Computed values

crystal & space group & system & theory & result \\
\hline
SiO₂ (silica) & P6₂22, hexagonal & uniaxial [0001] strain of +1.2% & MACE-MPA-0 (machine-learned potential) & strain-induced change in total energy 0.672 meV/atom; longitudinal stress in uniaxial tension (+) or compression (−) 1.308 GPa \\
Ti₇Ni₆ & R3̄m, rhombohedral & biaxially strained by +0.75% in the (0001) plane & PET-OMat-S (machine-learned potential) & strain-induced change in total energy 1.376 meV/atom; avg. in-plane stress (+ = tension) 2.095 GPa \\